DFT results

optPBE-vdW run on HfTiPt9In (I4/mmm), at 4 GPa finished: mean density of states in a window of roughly ±0.4 eV centred on EF = 0.434 states/eV per atom
r2SCAN-L run on monoclinic Cr10W (No. 12), (010)-plane biaxial strain: +1% finished: mean density of states in a window of roughly ±0.4 eV centred on EF = 0.774 states/eV per atom
DFT (LDA) run on U2Mn3Si (P63/mmc) finished: mean density of states in a window of roughly ±0.4 eV centred on EF = 1.688 states/eV per atom, largest local magnetic moment (spin contribution) = 0.000 Bohr magnetons
SOGGA run on monoclinic Ni2CrMn5Mo4 (No. 12) finished: mean density of states in a window of roughly ±0.4 eV centred on EF = 1.016 states/eV per atom
DFT-r2SCAN run on Cr13CoIr2 (P4/mmm) (remark: doubtful) finished: mean density of states in a window of roughly ±0.4 eV centred on EF = 0.569 states/eV per atom, electron spin polarization in an energy window around EF = 80.56 %, Voigt–Reuss–Hill shear modulus = 109.8 GPa, modulus of elasticity (Hill average) = 263.2 GPa, elastic constant C11 = 262.9 GPa, elastic constant C12 = 86.22 GPa
DFT-HSE06 run on triclinic Ti2HfSi3 (No. 2) finished: mean density of states in a window of roughly ±0.4 eV centred on EF = 0.309 states/eV per atom
M11-L run on tetragonal WIrO4 (No. 109) finished: mean density of states in a window of roughly ±0.4 eV centred on EF = 0.533 states/eV per atom
DFT-r2SCAN run on monoclinic In2Pd2Au7 (No. 12) finished: mean density of states in a window of roughly ±0.4 eV centred on EF = 0.366 states/eV per atom
DFT-HSE06 run on hexagonal Ir2BC (No. 187) (remark: doubtful: the average over energy may be far from the value at the Fermi level itself, and can even change the other way) finished: mean density of states in a window of roughly ±0.4 eV centred on EF = 0.303 states/eV per atom
SCAN+rVV10 run on La5Ga2Sn (I4/mcm) finished: mean density of states in a window of roughly ±0.4 eV centred on EF = 1.017 states/eV per atom
DFT-HSE06 run on Ba7Y3C2 (Cmmm), on the lattice of Ba7Y3O2 finished: mean density of states in a window of roughly ±0.4 eV centred on EF = 1.305 states/eV per atom
optB88-vdW run on Fe2TeSe6 (P42/mnm) finished: mean density of states in a window of roughly ±0.4 eV centred on EF = 0.867 states/eV per atom, electron spin polarization in an energy window around EF = -12.50 %, largest local magnetic moment (spin contribution) = 2.056 Bohr magnetons
AM05 run on orthorhombic titanium monoselenide (No. 62) finished: mean density of states in a window of roughly ±0.4 eV centred on EF = 0.647 states/eV per atom
DFT-PBEsol run on orthorhombic SnNb2Ca2Ge (No. 63), +1% strain along [010], no Poisson relaxation finished: mean density of states in a window of roughly ±0.4 eV centred on EF = 0.628 states/eV per atom, total energy per atom referenced to zero strain = 0.685 meV atom⁻¹, σ (uniaxial, tension positive) = 0.924 GPa
rVV10 run on orthorhombic ReWNb2S8 (No. 25), Pmm2-ordered, unlike-pair fraction 0% finished: mean density of states in a window of roughly ±0.4 eV centred on EF = 0.503 states/eV per atom
DFT-HSE06 run on spinel trinickel tetraselenide, (001)-plane biaxial strain: +1% finished: mean density of states in a window of roughly ±0.4 eV centred on EF = 0.429 states/eV per atom, total energy per atom referenced to zero strain = 1.581 meV atom⁻¹, average in-plane stress (tensile positive) = 1.509 GPa
MS2 run on monoclinic Sn3GeSi8 (No. 8) finished: mean density of states in a window of roughly ±0.4 eV centred on EF = 0.089 states/eV per atom
DFT-PBEsol run on orthorhombic Ni3CuIr4 (No. 25) finished: mean density of states in a window of roughly ±0.4 eV centred on EF = 1.267 states/eV per atom, energy per atom referenced to the Fmm2 atomic arrangement = 0.001 meV atom⁻¹
AM05 run on rhombohedral Sc2Ta3S6 (No. 155) finished: mean density of states in a window of roughly ±0.4 eV centred on EF = 0.607 states/eV per atom
DFT-PBEsol run on orthorhombic Cu4Ge2Se3S3 (No. 25), Pmm2-ordered, unlike-pair fraction 56% finished: mean density of states in a window of roughly ±0.4 eV centred on EF = 0.181 states/eV per atom
DFT-PBEsol run on orthorhombic AlRu6Ti5 (No. 71) finished: mean density of states in a window of roughly ±0.4 eV centred on EF = 0.345 states/eV per atom, Voigt–Reuss–Hill shear modulus = 115.1 GPa, modulus of elasticity (Hill average) = 296.3 GPa, Hill-averaged Poisson ratio = 0.288, polycrystalline longitudinal sound velocity = 6.681 km s⁻¹, transverse sound velocity vt of the polycrystalline aggregate = 3.648 km s⁻¹
DFT-PBEsol run on rhombohedral Al3In5N4Sb4 (No. 160) finished: mean density of states in a window of roughly ±0.4 eV centred on EF = 0.319 states/eV per atom
DFT-HSE06 run on orthorhombic Pd4Ti3Si4 (No. 71) finished: mean density of states in a window of roughly ±0.4 eV centred on EF = 0.303 states/eV per atom
LDA+U run on trigonal Sn2FeBa3O9 (No. 164), P = 10 GPa finished: mean density of states in a window of roughly ±0.4 eV centred on EF = 0.190 states/eV per atom, electron spin polarization in an energy window around EF = 48.85 %, largest local magnetic moment (spin contribution) = 3.733 Bohr magnetons